Compound & Case & Method & Normal component of the Al kinetic energy after 6.52 fs [eV] & Normal component of the Al kinetic energy after 12.84 fs [eV] & Normal component of the Al kinetic energy after 19.57 fs [eV] & Normal component of the Al kinetic energy after 27.65 fs [eV] & Normal component of the Al kinetic energy after 36.16 fs [eV] & Normal component of the Al kinetic energy after 46.05 fs [eV] \\
\hline
adsorbate-free AlN(101̄0) & recoil ejection of Al from the surface, kick 50° from the outward normal at a random open azimuth to the Al atom, which has 3 Al-N bonds to the surface and lies 0.21 Å below the highest atom, 0.93 nm² cell at 0 K, one trajectory after a recoil of 22.91 eV & r2SCAN molecular dynamics & 8.71 & 7.88 & 6.85 & 5.29 & 4.05 & 2.77 \\